Calculated properties

crystal & symmetry & case & method & remark & quadrupole coupling eQVzz/h of ⁴⁷Ti [MHz] \\
\hline
rutile TiO2 & P42/mnm & Ag on Ti's site, charge -2, spin 1/2, about C2h symmetry, nucleus: Ti with 6 O at 1.85 to 2.00 Å, 3.58 Å from the atom with the most spin, mean of 4 alike & PBEsol on HSE06 geometries & not checked against measurements & -28.8 \\
w-AlN & - & complex of a Zr-on-Al substitution and a Ti-on-Al substitution, charge 0, spin 1, about Cs symmetry, nucleus: Ti with 4 N at 1.99 to 2.10 Å, part of the defect and with the most spin & PBEsol on HSE06 geometries & not checked against measurements; the ground state is unsure & 19.3 \\